DFT results

formula; symmetry; system; functional; remark; specific surface energy [J m-2]
tetragonal Sr2Cu2CoO2S2; I4/mmm, no. 139; (100) slab, 7.6-Å-thick slab; LDA; doubtful: it includes the strain energy of another functional's geometry; 1.2